Calculated properties

| compound | symmetry | method | result | lab value |
|---|---|---|---|---|
| LiBiSe2 | R-3m | r²SCAN+D4 | cell volume per atom 23.9 Å3/atom | - |
| iron(II) molybdate (FeMoO4) | P-421m | r²SCAN+U | ΔEf -1.85 eV/atom | FeMoO4 (phase not stated): formation enthalpy -1075 kJ/mol (298 K) |
| Dion–Jacobson CsBa2Ta3O10 | - | GGA-PBE | ΔEf -2.90 eV/atom | - |
| BaNdTi2O6 | P4/mmm | GGA-PBE | shear modulus G 94 GPa; Young's modulus E 239 GPa | - |